Calculated properties

With DFT-r2SCAN, we obtain for RbAlTiO4 (rubidium aluminum titanium oxide) (Pna2_1, orthorhombic) a Rb 4p PDOS per atom integrated over occupied states of 6.0, a VBM-referenced center of mass of the occupied Rb 4p partial DOS of -8.60 eV, an Al 3p PDOS per atom integrated over occupied states of 0.7, a VBM-referenced center of mass of the occupied Al 3p partial DOS of -2.66 eV, a Ti 3d PDOS per atom integrated over occupied states of 2.1 and a VBM-referenced center of mass of the occupied Ti 3d partial DOS of -2.31 eV.
Calculations on the Ba-Ca-Zn compound BaCa3Zn4 (P4/mmm, tetragonal) with DFT-r2SCAN yield a Ba 5p PDOS per atom integrated over occupied states of 6.0, a DOS-weighted average of E − EF over occupied Ba 5p states of -13.70 eV, a Zn 3d PDOS per atom integrated over occupied states of 10 and a DOS-weighted average of E − EF over occupied Zn 3d states of -7.17 eV.
Calculations on K3RhCl6 (P21/c) with r2SCAN+rVV10 yield a K 3p PDOS per atom integrated over occupied states of 6.0, a VBM-referenced center of mass of the occupied K 3p partial DOS of -12.18 eV, a Rh 4d PDOS per atom integrated over occupied states of 7.6, a VBM-referenced center of mass of the occupied Rh 4d partial DOS of -1.86 eV, a Cl 3p PDOS per atom integrated over occupied states of 5.5 and a VBM-referenced center of mass of the occupied Cl 3p partial DOS of -2.30 eV.
With r2SCAN+U, we obtain for manganese uranate (Imma, orthorhombic) a Mn 3d PDOS per atom integrated over occupied states of 5.1, a VBM-referenced center of mass of the occupied Mn 3d partial DOS of -2.92 eV, a U 6d PDOS per atom integrated over occupied states of 1.6, a VBM-referenced center of mass of the occupied U 6d partial DOS of -4.91 eV, a U 5f PDOS per atom integrated over occupied states of 2.4 and a VBM-referenced center of mass of the occupied U 5f partial DOS of -3.24 eV.
Calculations on C12H16Cl2MnN2O3 (P-1, triclinic) with r2SCAN+rVV10 yield a C 2p PDOS per atom integrated over occupied states of 2.6, a VBM-referenced center of mass of the occupied C 2p partial DOS of -5.99 eV, an O 2p PDOS per atom integrated over occupied states of 4.8, a VBM-referenced center of mass of the occupied O 2p partial DOS of -5.48 eV, a Cl 3p PDOS per atom integrated over occupied states of 5.7 and a VBM-referenced center of mass of the occupied Cl 3p partial DOS of -2.77 eV.
With r2SCAN+rVV10, we obtain for Cs3CuCl4 (Pmn21) a Cs 5p PDOS per atom integrated over occupied states of 6.0, a VBM-referenced center of mass of the occupied Cs 5p partial DOS of -8.15 eV, a Cu 3d PDOS per atom integrated over occupied states of 9.8, a VBM-referenced center of mass of the occupied Cu 3d partial DOS of -0.68 eV, a Cl 3p PDOS per atom integrated over occupied states of 5.8 and a VBM-referenced center of mass of the occupied Cl 3p partial DOS of -2.92 eV.
Calculations on C9H14EuN3O10S3 (P-1, triclinic) with r2SCAN+rVV10 yield a Eu 4f PDOS per atom integrated over occupied states of 6.2, a VBM-referenced center of mass of the occupied Eu 4f partial DOS of -1.13 eV, a C 2p PDOS per atom integrated over occupied states of 2.2, a VBM-referenced center of mass of the occupied C 2p partial DOS of -5.41 eV, an O 2p PDOS per atom integrated over occupied states of 4.8 and a VBM-referenced center of mass of the occupied O 2p partial DOS of -3.54 eV.
Calculations on Ca2Ag2USe6 (calcium silver uranium selenide) (C2/m, monoclinic) with r2SCAN+rVV10 yield an Ag 4d PDOS per atom integrated over occupied states of 9.8, a VBM-referenced center of mass of the occupied Ag 4d partial DOS of -3.70 eV, a U 6d PDOS per atom integrated over occupied states of 2.9, a U 5f PDOS per atom integrated over occupied states of 2.8, a VBM-referenced center of mass of the occupied U 5f partial DOS of -1.34 eV and a Se 4p PDOS per atom integrated over occupied states of 4.7.
Calculations on Pd13In9 (C2/m) with DFT-r2SCAN yield a Pd 4d PDOS per atom integrated over occupied states of 9.4, a DOS-weighted average of E − EF over occupied Pd 4d states of -3.00 eV, an In 5s PDOS per atom integrated over occupied states of 1.1, a DOS-weighted average of E − EF over occupied In 5s states of -5.99 eV, an In 5p PDOS per atom integrated over occupied states of 1.9 and a DOS-weighted average of E − EF over occupied In 5p states of -3.49 eV.
Calculations on C16H12FNO3 (P-1, triclinic) with r2SCAN+rVV10 yield a N 2p PDOS per atom integrated over occupied states of 3.6, a VBM-referenced center of mass of the occupied N 2p partial DOS of -6.13 eV, a F 2p PDOS per atom integrated over occupied states of 5.3 and a VBM-referenced center of mass of the occupied F 2p partial DOS of -6.29 eV.
With r2SCAN+rVV10, we obtain for C25H20N2O8 (P1) a N 2p PDOS per atom integrated over occupied states of 1.8 and a VBM-referenced center of mass of the occupied N 2p partial DOS of -8.23 eV.
With r2SCAN+rVV10, we obtain for C14H14O2S2 (C2/c, monoclinic) a C 2p PDOS per atom integrated over occupied states of 2.8, a VBM-referenced center of mass of the occupied C 2p partial DOS of -5.43 eV, a H 1s PDOS per atom integrated over occupied states of 0.7, a VBM-referenced center of mass of the occupied H 1s partial DOS of -5.85 eV, an O 2p PDOS per atom integrated over occupied states of 4.2 and a VBM-referenced center of mass of the occupied O 2p partial DOS of -6.11 eV.
Calculations on Ni4Sc3B4C3 (I4/mmm, tetragonal) with DFT-r2SCAN yield a C 2p PDOS per atom integrated over occupied states of 3.4 and a DOS-weighted average of E − EF over occupied C 2p states of -3.74 eV.
With DFT-r2SCAN, we obtain for RhSBr (F-43m, cubic) a Rh 4d PDOS per atom integrated over occupied states of 7.9, a VBM-referenced center of mass of the occupied Rh 4d partial DOS of -2.14 eV, a S 3p PDOS per atom integrated over occupied states of 4.2, a VBM-referenced center of mass of the occupied S 3p partial DOS of -3.41 eV, a Br 4p PDOS per atom integrated over occupied states of 5.3 and a VBM-referenced center of mass of the occupied Br 4p partial DOS of -3.25 eV.
With DFT-r2SCAN, we obtain for Ca3P14 (calcium phosphide) (P2_1/c, monoclinic) a P 3p PDOS per atom integrated over occupied states of 3.6 and a VBM-referenced center of mass of the occupied P 3p partial DOS of -3.25 eV.
Calculations on BiRuO4 (bismuth ruthenium oxide) (P2_1/c, monoclinic) with DFT-r2SCAN yield a Bi 6s PDOS per atom integrated over occupied states of 1.8, a VBM-referenced center of mass of the occupied Bi 6s partial DOS of -8.64 eV, a Bi 6p PDOS per atom integrated over occupied states of 1.2, a VBM-referenced center of mass of the occupied Bi 6p partial DOS of -4.46 eV, a Ru 4d PDOS per atom integrated over occupied states of 5.6 and a VBM-referenced center of mass of the occupied Ru 4d partial DOS of -4.35 eV.
Calculations on C13H9CuN3O3S2 (P-1) with r2SCAN+rVV10 yield a N 2p PDOS per atom integrated over occupied states of 3.6, a VBM-referenced center of mass of the occupied N 2p partial DOS of -4.87 eV, a H 1s PDOS per atom integrated over occupied states of 0.7, a VBM-referenced center of mass of the occupied H 1s partial DOS of -6.17 eV, a S 3p PDOS per atom integrated over occupied states of 2.9 and a VBM-referenced center of mass of the occupied S 3p partial DOS of -3.25 eV.
Calculations on YTi6Ge4 (R-3m) with DFT-r2SCAN yield an Y 4d PDOS per atom integrated over occupied states of 2.3, a DOS-weighted average of E − EF over occupied Y 4d states of -2.40 eV, a Ti 3d PDOS per atom integrated over occupied states of 2.9, a DOS-weighted average of E − EF over occupied Ti 3d states of -1.62 eV, a Ge 4s PDOS per atom integrated over occupied states of 1.4 and a DOS-weighted average of E − EF over occupied Ge 4s states of -8.95 eV.
Calculations on Ba4N (barium nitride) (P-1, triclinic) with r2SCAN+rVV10 yield a Ba 5p PDOS per atom integrated over occupied states of 6.0, a DOS-weighted average of E − EF over occupied Ba 5p states of -14.30 eV, a N 2p PDOS per atom integrated over occupied states of 4.7 and a DOS-weighted average of E − EF over occupied N 2p states of -2.05 eV.
Calculations on SrBiF5 (strontium bismuth fluoride) (Pbcm, orthorhombic) with DFT-r2SCAN yield a Bi 6s PDOS per atom integrated over occupied states of 1.8, a VBM-referenced center of mass of the occupied Bi 6s partial DOS of -6.55 eV, a Bi 6p PDOS per atom integrated over occupied states of 1.0, a VBM-referenced center of mass of the occupied Bi 6p partial DOS of -2.81 eV, a F 2p PDOS per atom integrated over occupied states of 5.7 and a VBM-referenced center of mass of the occupied F 2p partial DOS of -1.71 eV.
With DFT-r2SCAN, we obtain for Mg6GaBi (Amm2) a Bi 6p PDOS per atom integrated over occupied states of 4.4 and a DOS-weighted average of E − EF over occupied Bi 6p states of -3.35 eV.
Calculations on the Hf-Ir-Zn compound HfIr6Zn5 (Cmmm, orthorhombic) with DFT-r2SCAN yield a Hf 5d PDOS per atom integrated over occupied states of 3.1, a DOS-weighted average of E − EF over occupied Hf 5d states of -3.45 eV, an Ir 5d PDOS per atom integrated over occupied states of 8.3, a DOS-weighted average of E − EF over occupied Ir 5d states of -2.50 eV, a Zn 3d PDOS per atom integrated over occupied states of 9.9 and a DOS-weighted average of E − EF over occupied Zn 3d states of -6.91 eV.
Calculations on BaNi2As4 (I4/mmm) with DFT-r2SCAN yield a Ba 5p PDOS per atom integrated over occupied states of 6.0, a DOS-weighted average of E − EF over occupied Ba 5p states of -14.02 eV, a Ni 3d PDOS per atom integrated over occupied states of 8.9, a DOS-weighted average of E − EF over occupied Ni 3d states of -2.21 eV, an As 4s PDOS per atom integrated over occupied states of 1.7 and a DOS-weighted average of E − EF over occupied As 4s states of -11.62 eV.
With DFT-r2SCAN, we obtain for the Ca-La-In compound CaLa2In (P4/mmm, tetragonal) a La 5d PDOS per atom integrated over occupied states of 2.4, a DOS-weighted average of E − EF over occupied La 5d states of -1.02 eV, a La 4f PDOS per atom integrated over occupied states of 0.1, a DOS-weighted average of E − EF over occupied La 4f states of -0.68 eV, an In 5s PDOS per atom integrated over occupied states of 1.3 and a DOS-weighted average of E − EF over occupied In 5s states of -5.14 eV.
With r2SCAN+rVV10, we obtain for the Ba-Ca-Rh-Ga compound BaCaRhGa (R3m, rhombohedral) a Ga 4p PDOS per atom integrated over occupied states of 2.5 and a DOS-weighted average of E − EF over occupied Ga 4p states of -2.55 eV.
Calculations on NaGaTaP3O12 (R3c, rhombohedral) with DFT-r2SCAN yield a Ga 4s PDOS per atom integrated over occupied states of 0.5, a VBM-referenced center of mass of the occupied Ga 4s partial DOS of -8.02 eV, a Ga 4p PDOS per atom integrated over occupied states of 0.8, a VBM-referenced center of mass of the occupied Ga 4p partial DOS of -5.56 eV, a Ta 5d PDOS per atom integrated over occupied states of 2.3 and a VBM-referenced center of mass of the occupied Ta 5d partial DOS of -5.08 eV.
With DFT-r2SCAN, we obtain for the La-Mg-In compound La15Mg4In (P4/mmm, tetragonal) a La 5d PDOS per atom integrated over occupied states of 2.5, a DOS-weighted average of E − EF over occupied La 5d states of -0.87 eV, a La 4f PDOS per atom integrated over occupied states of 0.1, a DOS-weighted average of E − EF over occupied La 4f states of -0.61 eV, an In 5s PDOS per atom integrated over occupied states of 1.2 and a DOS-weighted average of E − EF over occupied In 5s states of -5.21 eV.
Calculations on the Y-Rh-Al compound YRh4Al8 (I4/mmm, tetragonal) with DFT-r2SCAN yield an Y 4d PDOS per atom integrated over occupied states of 2.2, a DOS-weighted average of E − EF over occupied Y 4d states of -2.49 eV, a Rh 4d PDOS per atom integrated over occupied states of 8.5, a DOS-weighted average of E − EF over occupied Rh 4d states of -2.95 eV, an Al 3p PDOS per atom integrated over occupied states of 2.1 and a DOS-weighted average of E − EF over occupied Al 3p states of -3.75 eV.
Calculations on C10H10ClN3O2S (P-1, triclinic) with r2SCAN+rVV10 yield a C 2p PDOS per atom integrated over occupied states of 2.8, a VBM-referenced center of mass of the occupied C 2p partial DOS of -5.44 eV, a H 1s PDOS per atom integrated over occupied states of 0.7, a VBM-referenced center of mass of the occupied H 1s partial DOS of -5.99 eV, an O 2p PDOS per atom integrated over occupied states of 4.4 and a VBM-referenced center of mass of the occupied O 2p partial DOS of -3.81 eV.
Calculations on Li2TlVSe4 (lithium thallium vanadium selenide) (I-42m, tetragonal) with r2SCAN+rVV10 yield a Tl 6s PDOS per atom integrated over occupied states of 1.9, a VBM-referenced center of mass of the occupied Tl 6s partial DOS of -4.31 eV, a Tl 6p PDOS per atom integrated over occupied states of 1.0, a V 3d PDOS per atom integrated over occupied states of 3.7, a VBM-referenced center of mass of the occupied V 3d partial DOS of -2.38 eV and a Se 4p PDOS per atom integrated over occupied states of 4.7.
Calculations on La2NiIrZn4 (Amm2) with DFT-r2SCAN yield a La 5d PDOS per atom integrated over occupied states of 2.7, a DOS-weighted average of E − EF over occupied La 5d states of -2.53 eV, a La 4f PDOS per atom integrated over occupied states of 0.2, a DOS-weighted average of E − EF over occupied La 4f states of -1.60 eV, a Ni 3d PDOS per atom integrated over occupied states of 9.0 and a DOS-weighted average of E − EF over occupied Ni 3d states of -1.79 eV.
With r2SCAN+rVV10, we obtain for the Sr-Pt-Au-Bi compound Sr2Pt3AuBi4 (P-4m2, tetragonal) a Bi 6p PDOS per atom integrated over occupied states of 3.6 and a DOS-weighted average of E − EF over occupied Bi 6p states of -3.50 eV.